Crystal & Symmetry & Functional & Formation energy [eV per atom] \\
\hline
Mn3Pt5 & Cmmm & r2SCAN meta-GGA & -0.64 \\